[r²SCAN with HSE06 band edges] Dy on InAs(001) (remark: this method failed a lab check: a barrier's change between two contacts on one III–V crystal; this method failed a lab check: a barrier's change between two nitrides or other such compounds on Si or Ge; 4f levels left out): electron Schottky barrier = -0.616 eV, hole Schottky barrier = 0.865 eV
[r2SCAN] Ga2Sc4O [I4/mmm, tetragonal] (remark: the crystal is unstable): energy liberated by reaction with solid Al = 1.59 eV per Al atom